Simulation summary

PbMn2Cl6 (P-31m, No. 162) by GGA-PBEsol -> net moment 1.11 μB/atom
YPd4Ga8 (I4/mmm, No. 139) by GGA-PBEsol -> elastic constant C33 201.3 GPa, elastic constant C44 43.14 GPa, Poisson's ratio (Hill average) 0.326
SnZrO3 (R-3, No. 148) by HSE06 -> calculated widest gap near the Fermi level 2.941 eV, calculated gap between filled and empty levels 2.941 eV
IrAuSn4 (P4/mmm, No. 123) by PET-OMat-S (machine-learned potential) (remark: without LO-TO splitting) -> top optical phonon 152 cm-1
Nb4W5 (I4/mmm, No. 139) by optB88-vdW -> density of states within about 0.4 eV of the Fermi level 0.623 states/eV per atom
Y8GaSe4S3 (R-3m), Cl substituting for Se (site 2 of 2), 1 in 8 by HSE06 -> density of states within about 0.4 eV of the Fermi level 0.297 states/eV per atom
Ti4Ru2Ir (P-1, No. 2) by r²SCAN -> density 9.449 g/cm³, mean distance to the nearest neighbour 2.651 Å, lattice constant a 5.335 Å, lattice constant b 6.906 Å, lattice constant c 6.908 Å, mean distance from Ir to its 8 nearest neighbours 2.682 Å
BaMn3As3 (P63/m) by EV93 -> density of states within about 0.4 eV of the Fermi level 0.723 states/eV per atom, spin polarisation near the Fermi level 41.12 %, largest spin moment on one atom 0.561 μB